DFT results

F2O3S2 (space group P1, no. 1) | r²SCAN+D4 | energy relative to the most stable decomposition products 36 meV atom⁻¹
rubidium aluminum fluoride Rb5Al4F17 (space group P4/mmm, no. 123) | DFT (r2SCAN) | energy relative to the most stable decomposition products 30 meV atom⁻¹
strontium protactinium oxide SrPa2O6 (space group Immm, no. 71) | DFT (r2SCAN) | energy relative to the most stable decomposition products 11 meV atom⁻¹
cesium zirconium selenide Cs2ZrSe3 (space group Cmcm, no. 63) | DFT (PBE) | energy relative to the most stable decomposition products -81 meV atom⁻¹
iron chromium oxide FeCrO3 (space group R3c, no. 161) | r²SCAN+U | energy relative to the most stable decomposition products 8 meV atom⁻¹
potassium chromium sulfide K2CrS2 (space group Ibam, no. 72) | r²SCAN+rVV10 | energy relative to the most stable decomposition products 49 meV atom⁻¹
calcium nickel hydride CaNiH3 (space group Pm-3m, no. 221) | DFT (r2SCAN) | energy relative to the most stable decomposition products -22 meV atom⁻¹ | DOS at the Fermi level 0.16 per eV per atom
lanthanum niobium oxide LaNb3O6 (space group R32, no. 155) | DFT (r2SCAN) | energy relative to the most stable decomposition products -48 meV atom⁻¹
MoF4 (space group Cmmm) | r²SCAN+U | energy relative to the most stable decomposition products 80 meV atom⁻¹
BaI5SbSr3 (space group P2/m, no. 10) | r²SCAN+rVV10 | energy relative to the most stable decomposition products 43 meV atom⁻¹
PdB2S4 (space group I4/m) | r²SCAN+rVV10 | energy relative to the most stable decomposition products -4 meV atom⁻¹
manganese oxide MnO2 (space group Pbca, no. 61) | r²SCAN+U | energy relative to the most stable decomposition products 44 meV atom⁻¹
LaAgAu (space group Imm2) | DFT (r2SCAN) | energy relative to the most stable decomposition products 19 meV atom⁻¹ | DOS at the Fermi level 0.76 per eV per atom
Mg6Zr4As5Se5 (space group P-3m1) | r²SCAN+rVV10 | energy relative to the most stable decomposition products 21 meV atom⁻¹ | DOS at the Fermi level 0.29 per eV per atom
holmium lutetium sulfide HoLuS3 (space group R32, no. 155) | r²SCAN+rVV10 | energy relative to the most stable decomposition products 21 meV atom⁻¹
mercury tin fluoride HgSnF8 (space group Cmmm, no. 65) | optB86b-vdW | energy relative to the most stable decomposition products 30 meV atom⁻¹